Computed values

compound; symmetry; functional; result
MnFeGe; Pnma; DFT (r2SCAN); "average net Bader charge per Mn atom 0.43 e; average net Bader charge per Fe atom 0.10 e; average net Bader charge per Ge atom -0.54 e"
NaAuCl6; C2/m; r²SCAN+rVV10; "average net Bader charge per Na atom 0.88 e; average net Bader charge per Au atom 0.84 e; average net Bader charge per Cl atom -0.29 e"
Ni3Sb2S2; C2/m; DFT (r2SCAN); "average net Bader charge per Ni atom 0.17 e; average net Bader charge per Sb atom 0.38 e; average net Bader charge per S atom -0.64 e"
Mn5Sb; Cmmm; DFT (r2SCAN); "average net Bader charge per Mn atom 0.19 e; average net Bader charge per Sb atom -0.93 e"